With rev-vdW-DF2, we obtain for tungsten dioxide (WO2) in P63/mmc an elastic stiffness coefficient c33 of 94.17 GPa and an elastic stiffness coefficient c44 of 14.73 GPa.
With PET-OMat-S (machine-learned potential), we obtain for MnIn2O4 in Fd-3m (+1.5% biaxial strain in the (001) plane, other dimensions held) a frequency of the lowest Γ-point optical mode (negative values denote imaginary frequencies) of 78.57 cm^-1.
Calculations on rubidium aluminate (RbAlO2) in Fd-3m with PBE+SOC yield a calculated smallest direct gap of 3.506 eV.
With RPBE, we obtain for GeSi3O8 in C2 a cell volume per atom of 16 A^3/atom.
With DFT (r2SCAN), we obtain for PbSi4C5 in R3m an electron effective mass of 0.37 m_e.
When Fe0.5Ni0.5 (alloy, Fm-3m) is measured, the ordered moment is 2.54 μB (single crystal, for Fe, 300 K, disordered, neutron scattering). Calculations on L10 NiFe in P4/mmm (started as P4/mmm) with DFT (PBEsol) yield an average DOS within approximately ±0.2 eV of the Fermi level of 0.627 states/eV per atom, a ⟨vF⟩ of 4.506 10⁵ m/s, a spin polarisation near the Fermi level of -30.37 %, a highest spin moment of any atom of 2.522 μB and an E − E(P-6m2) of -68.80 meV/atom.
Calculations on Sc4In3AlN8 in Pm with DFT (PBEsol) yield a harmonic mean of the directional hole effective masses of 0.477 m_e.
Calculations on Fe2PtPd3Ni2 in Pmm2 (-0.8% biaxial strain in the (001) plane) with DFT (PBEsol) yield an average DOS within approximately ±0.2 eV of the Fermi level of 0.853 states/eV per atom, a spin polarisation near the Fermi level of -57.76 %, a highest spin moment of any atom of 3.110 μB, an E_strain of 1.524 meV/atom and an avg. in-plane stress (+ = tension) of -2.219 GPa.